DFT results

a-In-Zn-O (cation ratio In:Zn = 1:5), O vacancy (charge +1; the missing O was bonded to 3 In; nearest metals In at 1.9 Å, In at 2.2 Å, In at 2.9 Å, Zn at 3.1 Å and Zn at 3.2 Å) by HSE06 on r²SCAN geometries (remark: not checked against measurements; a learned potential made the glass; it may ionize in a larger cell; this form is never the stable one in HSE06) => overall ESR hyperfine broadening from In, Ga and H nuclei (standard deviation σ) 236.8 mT, overall ESR hyperfine broadening from In, Ga and H nuclei (standard deviation σ, single dominant nucleus excluded) 115.2 mT, participation ratio P of the spin distribution (~150-atom cell, whole cell = 1) 0.059
amorphous indium gallium zinc oxide with an atomic ratio of In:Ga:Zn = 1:4:1, O vacancy (charge +1; the missing O was bonded to 1 In and 3 Ga; nearest metals Ga at 1.8 Å, Ga at 2.1 Å, Ga at 2.5 Å, In at 2.5 Å and Ga at 3.2 Å) by r2SCAN (remark: not checked against measurements; a learned potential made the glass; this form is never the stable one in HSE06) => overall ESR hyperfine broadening from In, Ga and H nuclei (standard deviation σ) 136.5 mT, overall ESR hyperfine broadening from In, Ga and H nuclei (standard deviation σ, single dominant nucleus excluded) 11.1 mT, participation ratio P of the spin distribution (~170-atom cell, whole cell = 1) 0.022
amorphous InGaZnO4 quenched at 3 K/ps, O vacancy holding one H (charge 0; as H on metal; the missing O was bonded to 1 In, 1 Ga and 1 Zn; nearest metals Zn at 1.7 Å, In at 2.0 Å, Ga at 2.4 Å, Ga at 3.4 Å and Ga at 3.6 Å) by LAK on r²SCAN geometries (remark: not checked against measurements; a learned potential made the glass; this form is never the stable one in HSE06) => overall ESR hyperfine broadening from In, Ga and H nuclei (standard deviation σ) 232.9 mT, overall ESR hyperfine broadening from In, Ga and H nuclei (standard deviation σ, single dominant nucleus excluded) 30.0 mT, participation ratio P of the spin distribution (~170-atom cell, whole cell = 1) 0.052
a-Ga-Zn-O (cation ratio Ga:Zn = 5:1), O vacancy (charge +1; the missing O was bonded to 2 Ga and 2 Zn; nearest metals Ga at 2.0 Å, Ga at 2.1 Å, Zn at 2.5 Å, Zn at 2.7 Å and Ga at 3.1 Å) by LAK on r²SCAN geometries (remark: not checked against measurements; a learned potential made the glass; this form is never the stable one in HSE06) => overall ESR hyperfine broadening from In, Ga and H nuclei (standard deviation σ) 168.0 mT, overall ESR hyperfine broadening from In, Ga and H nuclei (standard deviation σ, single dominant nucleus excluded) 8.2 mT, participation ratio P of the spin distribution (~170-atom cell, whole cell = 1) 0.029
amorphous indium gallium zinc oxide with an atomic ratio of In:Ga:Zn = 4:1:1, O vacancy holding one H (charge 0; as H on metal; the missing O was bonded to 3 In and 1 Ga; nearest metals In at 2.1 Å, In at 2.4 Å, Ga at 2.6 Å, In at 3.0 Å and In at 3.0 Å) by r2SCAN (remark: not checked against measurements; a learned potential made the glass; this form is never the stable one in HSE06) => overall ESR hyperfine broadening from In, Ga and H nuclei (standard deviation σ) 81.3 mT, overall ESR hyperfine broadening from In, Ga and H nuclei (standard deviation σ, single dominant nucleus excluded) 36.5 mT, participation ratio P of the spin distribution (~170-atom cell, whole cell = 1) 0.038
amorphous In-Ga-Zn oxide (In:Ga:Zn = 1:1:2), O vacancy holding one H (charge 0; as H on metal; the missing O was bonded to 1 In and 3 Zn; nearest metals Zn at 1.7 Å, In at 1.9 Å, Zn at 2.1 Å, Zn at 2.6 Å and Zn at 3.5 Å) by r2SCAN (remark: not checked against measurements; a learned potential made the glass; it may ionize in a larger cell; this form is never the stable one in HSE06) => overall ESR hyperfine broadening from In, Ga and H nuclei (standard deviation σ) 591.4 mT, overall ESR hyperfine broadening from In, Ga and H nuclei (standard deviation σ, single dominant nucleus excluded) 25.3 mT, participation ratio P of the spin distribution (~160-atom cell, whole cell = 1) 0.041
amorphous indium gallium zinc oxide with an atomic ratio of In:Ga:Zn = 1:3:6, interstitial H (charge 0; with a neutral H atom or a hole on O) by LAK on r²SCAN geometries (remark: not checked against measurements; a learned potential made the glass; such forms are almost never the stable ones; some sites aren't minima in HSE06; most sites ionize in HSE06) => σ of the entire EPR pattern (In, Ga and H hfs), avg. of 11 sites 14.7 mT, lowest root-mean-square width of the overall ESR hyperfine envelope from In, Ga and H nuclei among 11 sites 6.5 mT, maximum standard deviation of the full EPR spectrum due to In, Ga and H hyperfine coupling among 11 sites 23.2 mT, 1σ spread of ΔB_rms for the full ESR pattern from In, Ga and H hyperfine splittings (11 sites) 5.3 mT
amorphous indium gallium zinc oxide with an atomic ratio of In:Ga:Zn = 2:3:1, O vacancy (charge +1; the missing O was bonded to 2 In and 1 Ga; nearest metals In at 2.3 Å, In at 2.4 Å, Ga at 2.9 Å, In at 3.0 Å and Zn at 3.4 Å) by HSE06 on r²SCAN geometries (remark: not checked against measurements; a learned potential made the glass; it may ionize in a larger cell; this form is never the stable one in HSE06) => overall ESR hyperfine broadening from In, Ga and H nuclei (standard deviation σ) 655.1 mT, overall ESR hyperfine broadening from In, Ga and H nuclei (standard deviation σ, single dominant nucleus excluded) 38.4 mT, participation ratio P of the spin distribution (~170-atom cell, whole cell = 1) 0.028
amorphous indium gallium zinc oxide with an atomic ratio of In:Ga:Zn = 5:1:6, O vacancy holding one H (charge 0; as H on metal; the missing O was bonded to 2 In and 2 Zn; nearest metals In at 1.8 Å, In at 2.0 Å, In at 2.5 Å, Zn at 2.5 Å and Zn at 2.8 Å) by HSE06 on r²SCAN geometries (remark: not checked against measurements; a learned potential made the glass; it may ionize in a larger cell; this form is never the stable one in HSE06) => overall ESR hyperfine broadening from In, Ga and H nuclei (standard deviation σ) 305.6 mT, overall ESR hyperfine broadening from In, Ga and H nuclei (standard deviation σ, single dominant nucleus excluded) 86.2 mT, participation ratio P of the spin distribution (~160-atom cell, whole cell = 1) 0.058
a-Ga-Zn-O (cation ratio Ga:Zn = 1:5), O vacancy holding one H (charge 0; as H on metal; the missing O was bonded to 4 Zn; nearest metals Zn at 1.7 Å, Zn at 2.1 Å, Zn at 2.2 Å, Zn at 2.7 Å and Ga at 3.2 Å) by r2SCAN (remark: not checked against measurements; a learned potential made the glass; it may ionize in a larger cell; this form is never the stable one in HSE06) => overall ESR hyperfine broadening from In, Ga and H nuclei (standard deviation σ) 3.4 mT, overall ESR hyperfine broadening from In, Ga and H nuclei (standard deviation σ, single dominant nucleus excluded) 2.1 mT, participation ratio P of the spin distribution (~150-atom cell, whole cell = 1) 0.065
Ga2O3 in the amorphous phase, O vacancy (charge +1; the missing O was bonded to 4 Ga; nearest metals Ga at 1.8 Å, Ga at 2.2 Å, Ga at 2.2 Å, Ga at 2.3 Å and Ga at 3.4 Å) by LAK on r²SCAN geometries (remark: not checked against measurements; a learned potential made the glass; this form is never the stable one in HSE06) => overall ESR hyperfine broadening from In, Ga and H nuclei (standard deviation σ) 124.0 mT, overall ESR hyperfine broadening from In, Ga and H nuclei (standard deviation σ, single dominant nucleus excluded) 3.6 mT, participation ratio P of the spin distribution (~180-atom cell, whole cell = 1) 0.026
amorphous In-Ga oxide (In:Ga = 1:2), O vacancy holding one H (charge 0; with one electron trapped on metals) by r2SCAN (remark: not checked against measurements; a learned potential made the glass; such forms are almost never the stable ones; some sites may ionize in a larger cell) => σ of the entire EPR pattern (In, Ga and H hfs), avg. of 7 sites 443.6 mT, lowest root-mean-square width of the overall ESR hyperfine envelope from In, Ga and H nuclei among 7 sites 145.1 mT, maximum standard deviation of the full EPR spectrum due to In, Ga and H hyperfine coupling among 7 sites 898.6 mT, 1σ spread of ΔB_rms for the full ESR pattern from In, Ga and H hyperfine splittings (7 sites) 335.7 mT
amorphous indium gallium zinc oxide with an atomic ratio of In:Ga:Zn = 3:2:1, O vacancy (charge +1; the missing O was bonded to 1 In, 1 Ga and 1 Zn; nearest metals In at 2.2 Å, Ga at 2.5 Å, Zn at 2.6 Å, Zn at 2.7 Å and In at 3.4 Å) by r2SCAN (remark: not checked against measurements; a learned potential made the glass; it may ionize in a larger cell; this form is never the stable one in HSE06) => overall ESR hyperfine broadening from In, Ga and H nuclei (standard deviation σ) 357.3 mT, overall ESR hyperfine broadening from In, Ga and H nuclei (standard deviation σ, single dominant nucleus excluded) 74.4 mT, participation ratio P of the spin distribution (~170-atom cell, whole cell = 1) 0.105
amorphous In-Zn oxide (In:Zn = 2:1), interstitial H (charge 0; as H on metal; nearest metals Zn at 1.7 Å, In at 2.1 Å, Zn at 3.0 Å, Zn at 3.3 Å and In at 3.4 Å) by HSE06 on r²SCAN geometries (remark: not checked against measurements; a learned potential made the glass; the structure isn't a minimum in HSE06; this form is never the stable one in HSE06) => overall ESR hyperfine broadening from In, Ga and H nuclei (standard deviation σ) 33.5 mT, overall ESR hyperfine broadening from In, Ga and H nuclei (standard deviation σ, single dominant nucleus excluded) 16.4 mT, participation ratio P of the spin distribution (~170-atom cell, whole cell = 1) 0.036
amorphous indium gallium zinc oxide with an atomic ratio of In:Ga:Zn = 2:1:3, O vacancy (charge +1; the missing O was bonded to 2 In, 1 Ga and 1 Zn; nearest metals Ga at 1.8 Å, In at 2.3 Å, In at 2.4 Å, Zn at 2.5 Å and Ga at 3.2 Å) by r2SCAN (remark: not checked against measurements; a learned potential made the glass; it may ionize in a larger cell; this form is never the stable one in HSE06) => overall ESR hyperfine broadening from In, Ga and H nuclei (standard deviation σ) 72.2 mT, overall ESR hyperfine broadening from In, Ga and H nuclei (standard deviation σ, single dominant nucleus excluded) 60.0 mT, participation ratio P of the spin distribution (~160-atom cell, whole cell = 1) 0.116
amorphous indium gallium zinc oxide with an atomic ratio of In:Ga:Zn = 2:1:1, O vacancy (charge +1; the missing O was bonded to 3 In and 1 Zn; nearest metals In at 2.0 Å, Zn at 2.1 Å, In at 2.3 Å, In at 2.3 Å and In at 3.7 Å) by LAK on r²SCAN geometries (remark: not checked against measurements; a learned potential made the glass; it may ionize in a larger cell; this form is never the stable one in HSE06) => overall ESR hyperfine broadening from In, Ga and H nuclei (standard deviation σ) 147.7 mT, overall ESR hyperfine broadening from In, Ga and H nuclei (standard deviation σ, single dominant nucleus excluded) 72.6 mT, participation ratio P of the spin distribution (~170-atom cell, whole cell = 1) 0.113
amorphous indium gallium zinc oxide with an atomic ratio of In:Ga:Zn = 2:1:2, O vacancy (charge +1; the missing O was bonded to 1 In, 1 Ga and 1 Zn; nearest metals Zn at 1.8 Å, In at 1.9 Å, Ga at 2.4 Å, Zn at 3.0 Å and In at 3.3 Å) by HSE06 on r²SCAN geometries (remark: not checked against measurements; a learned potential made the glass; this form is never the stable one in HSE06) => overall ESR hyperfine broadening from In, Ga and H nuclei (standard deviation σ) 103.1 mT, overall ESR hyperfine broadening from In, Ga and H nuclei (standard deviation σ, single dominant nucleus excluded) 11.2 mT, participation ratio P of the spin distribution (~160-atom cell, whole cell = 1) 0.050
amorphous indium gallium zinc oxide with an atomic ratio of In:Ga:Zn = 1:3:2, O vacancy holding one H (charge 0; as H on metal; the missing O was bonded to 3 Ga; nearest metals Ga at 1.9 Å, Ga at 1.9 Å, Ga at 2.0 Å, Ga at 3.3 Å and Ga at 3.3 Å) by LAK on r²SCAN geometries (remark: not checked against measurements; a learned potential made the glass; it may ionize in a larger cell; this form is never the stable one in HSE06) => overall ESR hyperfine broadening from In, Ga and H nuclei (standard deviation σ) 155.5 mT, overall ESR hyperfine broadening from In, Ga and H nuclei (standard deviation σ, single dominant nucleus excluded) 28.6 mT, participation ratio P of the spin distribution (~170-atom cell, whole cell = 1) 0.025
a-In-Zn-O (cation ratio In:Zn = 1:2), O vacancy holding one H (charge 0; as H on metal; the missing O was bonded to 1 In and 3 Zn; nearest metals Zn at 2.0 Å, Zn at 2.2 Å, Zn at 2.3 Å, In at 2.4 Å and Zn at 2.7 Å) by LAK on r²SCAN geometries (remark: not checked against measurements; a learned potential made the glass; it may ionize in a larger cell; this form is never the stable one in HSE06) => overall ESR hyperfine broadening from In, Ga and H nuclei (standard deviation σ) 4.9 mT, overall ESR hyperfine broadening from In, Ga and H nuclei (standard deviation σ, single dominant nucleus excluded) 4.3 mT, participation ratio P of the spin distribution (~160-atom cell, whole cell = 1) 0.050
amorphous indium gallium zinc oxide with an atomic ratio of In:Ga:Zn = 1:1:4, O vacancy (charge +1; the missing O was bonded to 1 In and 3 Zn; nearest metals Zn at 1.7 Å, Zn at 1.7 Å, Zn at 1.9 Å, In at 2.4 Å and Ga at 3.6 Å) by LAK on r²SCAN geometries (remark: not checked against measurements; a learned potential made the glass; this form is never the stable one in HSE06) => overall ESR hyperfine broadening from In, Ga and H nuclei (standard deviation σ) 8.0 mT, overall ESR hyperfine broadening from In, Ga and H nuclei (standard deviation σ, single dominant nucleus excluded) 4.6 mT, participation ratio P of the spin distribution (~160-atom cell, whole cell = 1) 0.074
a-Ga-Zn-O (cation ratio Ga:Zn = 1:1), O vacancy (charge +1; the missing O was bonded to 1 Ga and 3 Zn; nearest metals Zn at 1.9 Å, Zn at 2.0 Å, Zn at 2.1 Å, Ga at 2.1 Å and Ga at 3.2 Å) by HSE06 on r²SCAN geometries (remark: not checked against measurements; a learned potential made the glass; this form is never the stable one in HSE06) => overall ESR hyperfine broadening from In, Ga and H nuclei (standard deviation σ) 3.5 mT, overall ESR hyperfine broadening from In, Ga and H nuclei (standard deviation σ, single dominant nucleus excluded) 2.7 mT, participation ratio P of the spin distribution (~160-atom cell, whole cell = 1) 0.061
a-In-Ga-O (cation ratio In:Ga = 1:5), O vacancy (charge +1; the missing O was bonded to 3 Ga; nearest metals Ga at 1.7 Å, Ga at 1.8 Å, Ga at 2.3 Å, Ga at 2.7 Å and Ga at 3.4 Å) by LAK on r²SCAN geometries (remark: not checked against measurements; a learned potential made the glass; the structure isn't a minimum in HSE06; this form is never the stable one in HSE06) => overall ESR hyperfine broadening from In, Ga and H nuclei (standard deviation σ) 63.3 mT, overall ESR hyperfine broadening from In, Ga and H nuclei (standard deviation σ, single dominant nucleus excluded) 28.9 mT, participation ratio P of the spin distribution (~180-atom cell, whole cell = 1) 0.046
amorphous indium gallium zinc oxide with an atomic ratio of In:Ga:Zn = 3:1:2, interstitial H (charge 0; as H on metal; nearest metals Zn at 1.7 Å, Zn at 1.9 Å, Zn at 2.7 Å, In at 3.0 Å and Zn at 3.1 Å) by r2SCAN (remark: not checked against measurements; a learned potential made the glass; the structure isn't a minimum in HSE06; this form is never the stable one in HSE06) => overall ESR hyperfine broadening from In, Ga and H nuclei (standard deviation σ) 17.1 mT, overall ESR hyperfine broadening from In, Ga and H nuclei (standard deviation σ, single dominant nucleus excluded) 8.5 mT, participation ratio P of the spin distribution (~170-atom cell, whole cell = 1) 0.041
amorphous indium gallium zinc oxide with an atomic ratio of In:Ga:Zn = 4:2:3, O vacancy (charge +1; the missing O was bonded to 1 In, 1 Ga and 2 Zn; nearest metals Ga at 1.7 Å, Zn at 2.1 Å, Zn at 2.2 Å, In at 2.4 Å and Zn at 3.5 Å) by r2SCAN (remark: not checked against measurements; a learned potential made the glass; this form is never the stable one in HSE06) => overall ESR hyperfine broadening from In, Ga and H nuclei (standard deviation σ) 71.6 mT, overall ESR hyperfine broadening from In, Ga and H nuclei (standard deviation σ, single dominant nucleus excluded) 18.0 mT, participation ratio P of the spin distribution (~170-atom cell, whole cell = 1) 0.046